DFT results

PBEsol on rescaled r²SCAN geometries run on ZrSi₂ in Cmcm, Fᵢ, under 1 bar each of HF and H2, if no compound forms (remark: not checked against measurements) finished: common logarithm of the equilibrium F-to-host atom ratio in solid solution at 100 °C = -35.9, common logarithm of the equilibrium F-to-host atom ratio in solid solution at 400 °C = -22.0, common logarithm of the equilibrium F-to-host atom ratio in solid solution at 800 °C = -15.5